{"compound": "SrTiPt2Ga2", "space_group": "Imm2", "system": "at 0.5 GPa", "method": "DFT-r2SCAN", "DOS near EF (about ±0.2 eV) [states/eV per atom]": 0.671}
{"compound": "Hf2Ti3N5", "space_group": "R-3m", "system": "+2% isotropic strain within the (0001) plane", "method": "TPSS", "DOS near EF (about ±0.2 eV) [states/eV per atom]": 0.402}
{"compound": "Hf2ZrCrN4", "space_group": "Pmm2", "method": "DFT-r2SCAN", "DOS near EF (about ±0.2 eV) [states/eV per atom]": 0.353, "electron spin polarization in an energy window around EF [%]": 14.93, "highest spin magnetic moment among all atomic sites [Bohr magnetons]": 2.983}
{"compound": "Ag5CuGaSn", "space_group": "Pmm2", "method": "revTPSS", "DOS near EF (about ±0.2 eV) [states/eV per atom]": 0.274}
{"compound": "TiMo3C4", "space_group": "C2/m", "method": "DFT-PBE", "DOS near EF (about ±0.2 eV) [states/eV per atom]": 0.441}
{"compound": "LiNbSO", "space_group": "Pmm2", "method": "DFT-PBE", "DOS near EF (about ±0.2 eV) [states/eV per atom]": 0.313, "Fermi-surface average of vF [10⁵ m/s]": 2.891}
{"compound": "D022 titanium trialuminide", "space_group": "I4/mmm", "system": "at 3 GPa", "method": "DFT (LDA)", "DOS near EF (about ±0.2 eV) [states/eV per atom]": 0.417, "Fermi-surface average of vF [10⁵ m/s]": 4.690}
{"compound": "Al3Fe", "space_group": "Pm-3m", "method": "PBE+SOC", "remark": "doubtful", "DOS near EF (about ±0.2 eV) [states/eV per atom]": 0.746, "Fermi-surface average of vF [10⁵ m/s]": 3.621, "Voigt–Reuss–Hill shear modulus [GPa]": 68.76, "Hill-averaged Young's modulus [GPa]": 175.2, "elastic stiffness c11 [GPa]": 192.9, "elastic stiffness c12 [GPa]": 97.63, "measured": "Al3Fe (C2/m): Young's modulus 136 GPa"}